CsCrP2Se7 [C2]
functional: r2SCAN+rVV10 shifted to the HSE06 gap
calculated onset above band gap: 0.07 eV
onset of direct absorption at 10 per μm: 2.69 eV
direct absorption at 589 nm: 0.00 per μm
efficiency of an ideal solar cell 0.5 μm thick by direct absorption: 12.7 %

Al1 Ga1 Pt1 Ru1 [Pmmm, No. 47]
functional: r2SCAN
elastic constant (C11): 307 GPa
elastic constant (C12): 171 GPa
elastic constant (C13): 167 GPa
elastic constant (C22): 368 GPa
elastic constant (C23): 144 GPa
elastic constant (C33): 344 GPa